Simulation summary

Al2NP [R3m], (11-20) face, 6.9 Å thick layer | LAK | ionization potential 5.54 eV
Sn5In7 [Pmm2], Zn at the Sn position (next to 6 In and 6 Sn), on 1 of 15 sublattice sites | GGA-PBEsol | average bond length at the dopant site (12 nearest neighbors) 3.243 Å | atomic volume change ΔΩ/Ω0 -0.982 %
NbTa4Hf3C8 [Cm], O at the C position (site 2 of 8), on 1 of 24 sublattice sites | HSE | substitution energy -3.36 eV
Sc3In2Al3N8 [R3m] | HISS | computed largest energy gap near the Fermi level 2.511 eV | computed occupied-unoccupied gap 2.511 eV
NdOBr [P4/nmm] | HSE | net magnetic moment μ 1.00 Bohr magnetons per atom
VNbC [Pnma], (010) face, 8.9 Å thick layer | GGA-PBEsol | work function φ 3.54 eV
RhRuZrMg [P4mm], Cu at the Mg position, on 1 of 8 sublattice sites | r²SCAN | lattice parameter along the a axis 3.216 Å | c 6.193 Å | average bond length at the dopant site (14 nearest neighbors) 2.901 Å | atomic volume change ΔΩ/Ω0 -1.070 %
K2TeBr4I2 [C2/m] | r²SCAN | volume 38.0 Å^3/atom
VTaGe [Pnma], (010) face, 5.1 Å thick layer | GGA-PBEsol | surface energy 2.86 J m-2
PtBa2, thin film exposing the (11-20) face, approximately 9 Å thick | GGA-PBEsol | density of electronic states g(E) within roughly 0.2 eV on either side of the Fermi level 0.619 states/eV per atom
Ti4HfC2N3 [C2/m], (001) face, 14.5 Å thick layer | r²SCAN+SOC | work function φ 3.74 eV
AlNaP2Se6 [C2], free-standing 2D crystal, 1-layer slab | r²SCAN+D3(BJ) | formation enthalpy -0.54 eV per atom